First-principles data

We ran PBE+D3(BJ) on ordered Si1.5Ge0.5N2O in P1, no. 1 (remark: doubtful: it includes the strain energy of another functional's geometry) and found that its mixing energy relative to Si2N2O and Ge2N2O in the Cmc21 structure is 2.100 meV/atom.
When ordered Si0.5Ge1.5N2O in P1, no. 1 is calculated with RPBE (remark: doubtful: it includes the strain energy of another functional's geometry), the mixing energy relative to Si2N2O and Ge2N2O in the Cmc21 structure is 2.912 meV/atom.
We ran B3LYP on SiGeN2O in P21 (remark: doubtful: it includes the strain energy of another functional's geometry) and found that its mixing energy relative to Si2N2O and Ge2N2O in the Cmc21 structure is 2.864 meV/atom.